Simulation summary

trigonal Rh2Al3 [P-3m1] was studied in r²SCAN+rVV10, where its average volume per atom equals 15.2 A^3/atom.